an isolated system of one neutral technetium atom and one neutral tin atom (lowest state found, E(AB) − E(A) − E(B)) was studied in scalar-relativistic r²SCAN (remark: not checked against measurements), where its interaction energy (0.35 Å apart) equals 8438.1 eV, its interaction energy (0.4 Å apart) equals 5789.8 eV, its interaction energy (0.45 Å apart) equals 4152.1 eV, its interaction energy (0.5 Å apart) equals 3080.4 eV, its interaction energy (0.6 Å apart) equals 1766.8 eV and its interaction energy (0.7 Å apart) equals 1018.9 eV.
The reaction [C2H3O2]* + Ru(tmm)(CO)3 → [C2H3O2]Ru(tmm)(CO)2* + CO (Ru(tmm)(CO)3 = tricarbonyl(trimethylenemethane)ruthenium) at a full inhibitor layer of acetic acid (bound by AcOH + OH* → C2H3O2* + H2O; 0.7 per nm²) on methyl-terminated amorphous SiO$_2$ with residual OH (2.8 Si-CH$_3$ and 1.4 OH per nm²), a model of SiOCH (1.45 nm² of surface per supercell) was studied in HSE06-D3(BJ)//r²SCAN+rVV10 (remark: not checked against measurements; an unconfirmed saddle; one patch of a glass that a learned potential made; the slab may have a lower form), where its transition-state energy (relative to the separated reactants) equals 1.50 eV and its activation barrier (from the adsorbed state) equals 2.08 eV.